Calculated properties

YRu<sub>2</sub>Si<sub>2</sub> [I4/mmm] by SevenNet-0 (machine-learned potential) => atomic volume 16.8 A^3/atom
LiHTa<sub>2</sub>O<sub>6</sub> [R3] by DFT-PBE => m<sub>h</sub>* (harmonic average over directions) 2.333 m_e